Computed values

* MoGeC2 (space group R3m): r2SCAN density of states within about 0.2 eV of the Fermi energy 0.356 states/eV per atom, ⟨v_F⟩ 3.258 10⁵ m/s, direction-averaged Drude plasma frequency 3.001 eV, intraband plasma energy for polarisation parallel to the basal plane 3.476 eV, c-axis Drude plasma frequency 1.687 eV, ρ × λ (directional average) 21.61 10⁻¹⁶ Ω m²
* WC-type tantalum nitride, uniaxial ε_[11̄00] = +2.25%, ε_⊥ = 0: LDA (VWN) density of states within about 0.2 eV of the Fermi energy 0.036 states/eV per atom